Calculated properties

| crystal | space group | theory | result |
|---|---|---|---|
| C21H15FO | C2 | r2SCAN+rVV10 shifted to the HSE06 gap | onset of direct absorption at 1 per μm 3.15 eV; calculated onset above band gap 0.03 eV; onset of direct absorption at 10 per μm 3.20 eV; direct absorption at 589 nm 0.00 per μm; efficiency of an ideal solar cell 0.5 μm thick by direct absorption 2.3 % |
| CaNiRh | Imma | r²SCAN | shear modulus 53.1 GPa; Young's modulus 138 GPa; Poisson ratio 0.30; density 6.86 g/cm³; hydrostatic bulk modulus 114 GPa; universal anisotropy index 0.20 |
| rhombohedral LiK₃Rb₄Br₈ | R-3m | r2SCAN+rVV10 shifted to the HSE06 gap | onset of direct absorption at 1 per μm 5.45 eV; calculated onset above band gap 0.02 eV; onset of direct absorption at 10 per μm 6.24 eV; direct absorption at 589 nm 0.00 per μm; efficiency of an ideal solar cell 0.5 μm thick by direct absorption 0.0 % |
| monoclinic C₆H₈N₂O₂ | P2₁/c | r2SCAN+rVV10 | nearest neighbours (C–H) 1.08 Å; nearest neighbours (O–N) 1.29 Å; nearest neighbours (C–N) 1.36 Å |
| orthorhombic Sn₇Cu₂Sr₃ | Cmmm | r²SCAN | nearest neighbours (Cu–Sn) 2.58 Å; nearest neighbours (Sr–Sn) 3.34 Å |
| tetragonal AuCoSc₂ | P4/mmm | r²SCAN | sizes of spin moments (with spin-orbit coupling, Co) 1.68 μB; net spin moment (with spin-orbit coupling) 1.19 μB per formula unit |
| monoclinic V₂BaF₁₂ | C2 | r2SCAN+rVV10 | hole mass (along b) 9.8 m_e; hole mass (along a) 20 m_e |
| Rb4CaCd3Cl12 | Im-3m | r2SCAN+rVV10 | energy above hull 24 meV/atom; cohesive energy 3.27 eV/atom; density 3.35 g/cm³ |
| MgCu2Ag | Pmmn | r²SCAN | resistivity times mean free path along worst axis 10.9 ×10⁻¹⁶ Ω m² |
| cubic GaIn₃O₆ | Ia-3 | r²SCAN | distance to the next valence band 0.00 eV |
| orthorhombic Ru₂CaO₆ | Pnma | r²SCAN | mean Bader charge (Ca) 1.64 e; mean Bader charge (Ru) 2.15 e; mean Bader charge (O) -0.99 e |
| monoclinic ScMnO₃ | P2₁/c | r2SCAN+U | mean Bader charge (Mn) 1.82 e; mean Bader charge (Sc) 2.10 e; mean Bader charge (O) -1.31 e |
| tetragonal In₃Sc₂Y | P4/mmm | r²SCAN | resistivity times mean free path along worst axis 70.5 ×10⁻¹⁶ Ω m² |
| orthorhombic IrNiFe₂ | Cmmm | r²SCAN | electrons per atom (filled shells, Fe 3d) 6.5; band centre from the Fermi level (filled shells, Fe 3d) -3.59 eV; electrons per atom (filled shells, Ni 3d) 8.9; band centre from the Fermi level (filled shells, Ni 3d) -1.88 eV; electrons per atom (filled shells, Ir 5d) 8.1; band centre from the Fermi level (filled shells, Ir 5d) -3.67 eV |
| orthorhombic Zn₅Ni₂Ca | Immm | r²SCAN | electrons per atom (filled shells, Ni 3d) 9.1; band centre from the Fermi level (filled shells, Ni 3d) -1.74 eV; electrons per atom (filled shells, Zn 3d) 10; band centre from the Fermi level (filled shells, Zn 3d) -7.38 eV |
| orthorhombic SnAgLiCl₄ | Imma | r2SCAN+rVV10 | formation energy -1.26 eV per atom |